Computed values

Within r2SCAN+rVV10, Ga1 Mg2 in P-62m (remark: doubtful: it includes the strain energy of another functional's geometry) is found to have an E − E(P-62c) of -3.74 meV atom⁻¹.